Computed values

Rh5Co [#164] was studied in r2SCAN, where its density of states N(E) averaged over approximately E_F ± 0.2 eV equals 1.182 states/eV per atom, its spin polarisation of the electronic states near the Fermi level equals -13.58 % and its largest local magnetic moment (spin contribution) equals 2.166 μ_B. Within SevenNet-0 (machine-learned potential), AlIn2Ga2N5 [#71] (remark: without LO-TO splitting) is found to have a highest phonon wavenumber at q = 0 (without LO–TO splitting) of 583 cm-1. Within mBEEF, Ti2MnRu3 [#123] (remark: doubtful: it includes the strain energy of another functional's geometry) is found to have a heat of formation of -0.58 eV atom⁻¹. Within HSE06, cesium silver bismuth chloride double perovskite [#225] is found to have a computed band gap E_g of 2.94 eV. Experimentally, it has a band gap of 2.77 eV (elpasolite (double perovskite), powder, indirect).